Simulation summary

Crystal	Case	Method	Remark	E_ads of the reactant (negative if bound) [eV]	Relative energy of the separated products (separated reactants = 0) [eV]	Overall reaction energy at the best site identified (reactants and products both separated) [eV]	Reaction energy before product desorption (relative to isolated reactants) [eV]	Desorption energy E_des of the volatile product [eV]
α-cristobalite SiO2(101) with 4.9 Cl per nm²	etch step (*O)SiCl3 + HF(g) → *OH + SiCl3F(g) (HF breaking the last Si-O back bond; once the site has reacted with 2 HCl), 1.63 nm² cell	HSE06-D3(BJ)//r2SCAN+rVV10	not checked against measurements	-0.23	0.11	0.01	-0.34	0.45